Simulation summary

NiRu2 in No. 194 was studied in PBEsol, where its elastic stiffness c33 equals 529.7 GPa, its elastic stiffness c44 equals 111.8 GPa, its isotropic Poisson ratio (VRH) equals 0.301, its longitudinal wave velocity of the polycrystalline aggregate equals 6.459 km s⁻¹, its transverse wave speed cT in a polycrystalline solid equals 3.446 km s⁻¹ and its Debye temperature from elastic constants equals 493.8 K. La2BiAlO6 in R-3 was studied in SevenNet-l3i5 (machine-learned potential), where its modulus of rigidity (Hill average) equals 41.61 GPa, its aggregate Young's modulus Y (VRH) equals 111.0 GPa, its elastic stiffness c11 equals 222.4 GPa, its elastic stiffness c12 equals 110.3 GPa, its elastic stiffness c13 equals 51.26 GPa and its elastic stiffness c33 equals 163.3 GPa. AlYO3 in No. 155 was studied in PBEsol (remark: doubtful), where its hole effective mass (harmonic mean over directions) equals 1.714 mₑ. Sb2Se3 in No. 12 was studied in PBE+D3(BJ), where its crystal density equals 6.110 g/cc, its average distance from each atom to its closest neighbor equals 2.667 angstrom, its a equals 14.39 angstrom, its b-axis length equals 3.962 angstrom, its lattice parameter c equals 9.190 angstrom and its β (conventional cell) equals 94.77 deg. When Sb2Se3 (Pnma) is measured, the density is 5.81 g/cm³ (300 K).